molybdenum [#229], interstitial C paired with interstitial N, 108-site supercell, pair separation 3.66 Å, 1 common host neighbor, C coordinated by 6 Mo and N by 6 Mo by RPBE on rescaled r²SCAN geometries (remark: not checked against measurements; the interaction reaches far, so further shells and periodic images may matter) → binding energy of the complex (positive if association is favoured) 0.343 eV
ruthenium [P6_3/mmc], interstitial O paired with Cl sitting off-centre in the Ru vacancy, 96-site supercell, Cl–O distance 2.18 Å, no shared host neighbors, Cl coordinated by 3 Ru and O by 3 Ru by RPBE on rescaled r²SCAN geometries (remark: not checked against measurements; may include binding to the vacancy beside Cl; the interaction reaches far, so further shells and periodic images may matter) → binding energy of the complex (positive if association is favoured) 1.404 eV